* bare Al(111), band of the bend of CH bonded to two C (the 5th highest in wavenumber of 6 such; 3 modes per cell) at the reacting site after the step RuCp2 → Ru(C5H5)* + C5H5*, 1.1 nm² cell: PBEsol (remark: such values missed their lab check in r2SCAN+rVV10; the product may have lower forms) intensity-weighted average harmonic wavenumber 811 cm⁻¹